A neutral Sn-on-Ge antisite (site 4 of 4) in SnSi3Ge4 (space group Fmm2) (32-atom cell) was studied in HSE, where its computed maximum gap around the Fermi energy equals 0.965 eV and its computed energy separation between the highest filled and lowest empty states equals 0.965 eV.

Within HSE, a neutral Te interstitial in Na6OTe2 (space group P-3m1) (27-atom cell) is found to have a computed maximum gap around the Fermi energy of 2.144 eV and a computed energy separation between the highest filled and lowest empty states of 2.144 eV.